Compound  System  Theory  Spontaneous polarization Ps (half the switched charge along c) [μC/cm2]
wurtzite ZnO with Mg on 50% of the cation sites  (0001) film at +2% biaxial strain, one quasi-random Zn24Mg24O48 cell, uniform polarization reversal through the layered hexagonal structure  DFT (LDA)  71.9